Computed values

[r2SCAN+rVV10] bare (0001) face of ruthenium, reaction Hf(NMe2)4 → C8H23HfN4* + H* (by C-H scission; Hf(NMe2)4 = tetrakis(dimethylamido)hafnium) at a full inhibitor layer of chlorotrimethylsilane (bound by SiMe3Cl → SiC3H8Cl* + ½ H2; 1.9 per nm²), surface cell area 1.57 nm² (remark: not checked against measurements; an unconfirmed saddle; other bonds change too; the inhibitors move aside, over an unknown barrier): transition-state energy relative to the separated reactants = -1.87 eV, TS energy on the inhibited surface relative to that on the uninhibited surface, each at its best site = 1.70 eV
[optB88-vdW//r2SCAN+rVV10] bare (110) face of molybdenum, reaction MoOCl4 → MoOCl3* + Cl* at a full inhibitor layer of acetic acid (bound by AcOH → C2H3O* + O* + ½ H2; 3.9 per nm²), less one molecule per cell,, surface cell area 1.54 nm² (remark: not checked against measurements; from a constrained structure, not a true saddle): transition-state energy relative to the separated reactants = -3.13 eV, activation energy from the adsorbed state = 0.07 eV
[ωB97M-V//r2SCAN+rVV10] a-SiO2 (4.1 OH/nm²), reaction O-H* + Hf(MeCp)2Me(OMe) → O-Hf(MeCp)2Me* + MeOH (Hf(MeCp)2Me(OMe) = methoxo(methyl)bis(methylcyclopentadienyl)hafnium) at a full inhibitor layer of acetic acid (bound by AcOH + OH* → C2H3O2* + H2O; 3.4 per nm²), surface cell area 1.45 nm² (remark: not checked against measurements; a spectator ligand has slipped on or left its metal; from a constrained structure, not a true saddle; one patch of a glass that a learned potential made; the slab has a lower form): transition-state energy relative to the separated reactants = 1.09 eV, activation energy from the adsorbed state = 2.07 eV, TS energy on the inhibited surface relative to that on the uninhibited surface, each at its best site = 2.01 eV
[optB88-vdW//r2SCAN+rVV10] amorphous Si3N4 with 4.3 NH2 and 4.3 NH per nm², reaction Mo(CO)6 → MoC6O6(NH2)* (in which the surface's Si-N bond parts, with what it took from the surface in brackets) at a full inhibitor layer of butylamine (bound by BuNH2 → C4H11N*; 1.7 per nm²), less one molecule per cell,, 1.16 nm² cell (remark: not checked against measurements; its edge-sharing tetrahedra may be unusually reactive; one patch of a glass that a learned potential made; the slab has a lower form): transition-state energy relative to the separated reactants = 0.44 eV, activation energy from the adsorbed state = 1.21 eV, TS energy on the inhibited surface relative to that on the uninhibited surface, each at its best site = -0.46 eV, reaction energy from the separated reactants to the adsorbed products = -0.91 eV